Simulation summary

formula	method	remark	result
non-crystalline Ge-Te-Se-Ga (26 at.% Te, 21 at.% Se and 18 at.% Ga, balance Ge)	r2SCAN+rVV10	a learned potential made the glass	site-averaged Ga Born charge 2.49 e; site-averaged Ge Born charge 1.38 e; site-averaged Se Born charge -2.12 e; site-averaged Te Born charge -1.78 e
amorphous Si5Se95	r2SCAN+rVV10	a learned potential made the glass	cv (harmonic, 500 K) 0.320 J/g·K; cv (harmonic, 600 K) 0.322 J/g·K
non-crystalline aluminum titanium strontium oxide (Ti/(Al+Ti+Sr) = 0.19, Sr/(Al+Ti+Sr) = 0.16)	r2SCAN+rVV10	a learned potential made the glass	ρ 3.50 g/cc
non-crystalline aluminum tantalum oxide (Ta/(Al+Ta) = 0.33)	r²SCAN	a learned potential made the glass	zero-frequency dielectric constant 10.488
amorphous Ge39As7Te30Se24	r2SCAN with HSE06's shift	a learned potential made the glass	real part of the refractive index at 1550 nm 3.735
amorphous Ni50W50	r²SCAN	a learned potential made the glass	cv (harmonic, 500 K) 0.201 J/g·K; cv (harmonic, 600 K) 0.202 J/g·K
amorphous C56H28Si11O5 at 1.690 g/cm³	r2SCAN+rVV10	a learned potential made the glass	hydrostatic pressure -0.6 GPa
non-crystalline tantalum silicon oxide (Ta0.78Si0.22O2.39)	r2SCAN+rVV10	a learned potential made the glass	electronic dielectric constant 3.82; zero-frequency dielectric constant 16.4
non-crystalline tantalum aluminum oxide (Ta0.85Al0.15O2.35)	r²SCAN	a learned potential made the glass	zero-frequency dielectric constant 15.875
amorphous Ge42As17Sb10Te31	r2SCAN+rVV10	a learned potential made the glass; this method failed its lab check; its conductivities tend to be low	Allen–Feldman thermal conductivity κAF at T = 600 K 0.173 W/m-K
non-crystalline hafnium strontium oxide (Sr/(Hf+Sr) = 0.33)	r2SCAN+rVV10	a learned potential made the glass	electronic dielectric constant 3.84; zero-frequency dielectric constant 17.1
non-crystalline ZrLaMgHfON (13.5 at.% Zr, 12.3 at.% La, 9.5 at.% Mg, 4.4 at.% Hf, 53 at.% O and 7.2 at.% N)	r²SCAN	a learned potential made the glass	zero-frequency dielectric constant 21.751